Simulation summary

Ga4P3Sb in R3m, neutral P vacancy (site 2 of 3), 32-atom cell by DFT-PBEsol (remark: doubtful) → total spin magnetic moment of the cell 0.484 μ_B, largest local spin magnetic moment μ_spin 0.046 μ_B
ZnSnMg2O4 in Pmm2, orthorhombic, Zn-site Au, on 1 of 4 sublattice sites by DFT (LDA) (remark: doubtful) → total spin magnetic moment of the cell 0.000 μ_B, largest local spin magnetic moment μ_spin 0.000 μ_B
Rh2Yb in Fd-3m, cubic, neutral Rh on the Yb site, supercell size: 24 atoms by DFT-r2SCAN (remark: doubtful; 4f moments left out) → total spin magnetic moment of the cell 2.762 μ_B
SnSr2O4 in P4_2/ncm, tetragonal, Sr-site Ce, on 1 of 8 sublattice sites by DFT-PBEsol (remark: doubtful) → total spin magnetic moment of the cell 0.973 μ_B, largest local spin magnetic moment μ_spin 0.808 μ_B
La2MgSiO6 in R-3, rhombohedral, Si-site Ga, on 1 of 4 sublattice sites by TASK → total spin magnetic moment of the cell 1.002 μ_B, largest local spin magnetic moment μ_spin 0.049 μ_B
K4RuN6O12 in R-3, neutral N vacancy, 46-atom cell by MVS → total spin magnetic moment of the cell 1.017 μ_B, largest local spin magnetic moment μ_spin 0.381 μ_B
SiO2 in P6_322, hexagonal, Si-site Zn, on 1 of 12 sublattice sites by r²SCAN+D3(BJ)-ATM → total spin magnetic moment of the cell 2 μ_B, largest local spin magnetic moment μ_spin 0.368 μ_B
RuCaO4 in I4_1, tetragonal, neutral Ca vacancy, supercell size: 24 atoms by DFT-PBEsol (remark: doubtful) → total spin magnetic moment of the cell 0.226 μ_B, largest local spin magnetic moment μ_spin 0.597 μ_B
Al3Ga5As4Sb4 in Cm, monoclinic, Sb-site Sn (site 1 of 4), on 1 of 8 sublattice sites by r²SCAN+D3(BJ) (remark: doubtful: the moment doesn't fit the electron count, so bands are partly filled on this k-mesh) → total spin magnetic moment of the cell 0.556 μ_B, largest local spin magnetic moment μ_spin 0.079 μ_B
cubic diamond (C), substitutional Be impurity, on 1 of 54 sublattice sites by DFT-HSE06 (remark: doubtful) → total spin magnetic moment of the cell 2.002 μ_B
CaLa2O4 in Fd-3m, N substituting for O, 1 in 32 by r²SCAN+D4 → total spin magnetic moment of the cell 1 μ_B, largest local spin magnetic moment μ_spin 0.787 μ_B
RuPbTeO6 in P312, trigonal, neutral Li interstitial, supercell size: 27 atoms by PBE0 → total spin magnetic moment of the cell 5 μ_B, largest local spin magnetic moment μ_spin 1.360 μ_B
VN in I4_1md, tetragonal, vanadium-site Mn, on 1 of 18 sublattice sites by r²SCAN+rVV10 → total spin magnetic moment of the cell 2.004 μ_B, largest local spin magnetic moment μ_spin 2.300 μ_B
3R β-CuCNS in R3m, rhombohedral, Cu-site Ti, on 1 of 16 sublattice sites by PBEsol+SOC → total spin magnetic moment of the cell 3.001 μ_B, largest local spin magnetic moment μ_spin 1.650 μ_B, largest orbital moment magnitude on any atom 0.038 μ_B
VMo3SeTe7 in P3m1, trigonal, Te-site Bi (site 6 of 7), on 1 of 21 sublattice sites by rVV10 → total spin magnetic moment of the cell 3.956 μ_B, largest local spin magnetic moment μ_spin 1.242 μ_B
Al6P2As3Sb in Pmm2, orthorhombic, neutral Al vacancy (site 2 of 6), supercell size: 24 atoms by DFT-HSE06 (remark: doubtful) → total spin magnetic moment of the cell 0.250 μ_B, largest local spin magnetic moment μ_spin 0.176 μ_B
Ag6TeO6 in R-3, rhombohedral, neutral Ag vacancy, supercell size: 26 atoms by DFT-r2SCAN (remark: doubtful: the moment doesn't fit the electron count, so bands are partly filled on this k-mesh) → total spin magnetic moment of the cell 0.806 μ_B, largest local spin magnetic moment μ_spin 0.058 μ_B
Li2O in Pnma, orthorhombic, Li-site Cd (3-fold site), on 1 of 32 sublattice sites by vdW-DF-cx → total spin magnetic moment of the cell 0.999 μ_B, largest local spin magnetic moment μ_spin 0.247 μ_B
In7FeSe8 in Cm, far pair by BEEF-vdW (remark: doubtful: the moment doesn't fit the electron count, so bands are partly filled on this k-mesh) → total spin magnetic moment of the cell 7.827 μ_B, largest local spin magnetic moment μ_spin 3.220 μ_B
Al4CuMo in P4/mmm, tetragonal, Mo-site vanadium, on 1 of 4 sublattice sites by DFT-r2SCAN (remark: doubtful) → total spin magnetic moment of the cell 0.559 μ_B
SnGeO4 in Cmmm, orthorhombic, Sn-site Al, x_Al = 25% by SCAN (remark: doubtful) → total spin magnetic moment of the cell 0.185 μ_B, largest local spin magnetic moment μ_spin 0.045 μ_B
TiFeBiSrO6 in R3, rhombohedral, O-site Se (next to 1 Fe and 1 Ti), on 1 of 24 sublattice sites by TM (remark: not the ground state) → total spin magnetic moment of the cell 18 μ_B, largest local spin magnetic moment μ_spin 3.945 μ_B
Rb2Sb2Al2O7 in P-3m1, trigonal, O-site F (5-fold site), on 1 of 14 sublattice sites by optB86b-vdW → total spin magnetic moment of the cell 1 μ_B, largest local spin magnetic moment μ_spin 0.288 μ_B
double perovskite UMgBa2O6, neutral Ba vacancy, supercell size: 40 atoms by PBEsol+U+D3(BJ)-ATM → total spin magnetic moment of the cell 2 μ_B, largest local spin magnetic moment μ_spin 0.075 μ_B